Computed values

crystal & symmetry & case & functional & remark & result \\
\hline
(001) BaCdO$_2$ surface & Pnma & d$_{slab}$ = 11.9 Å & r2SCAN & - & calculated direct gap E$_g$,dir 1.901 eV \\
(101) Mg$_4$AlSn surface & P4/mmm & d$_{slab}$ = 3.9 Å & vdW-DF-C09 & doubtful: it includes the strain energy of another functional's geometry & surface energy per unit area 0.78 J/m^2 \\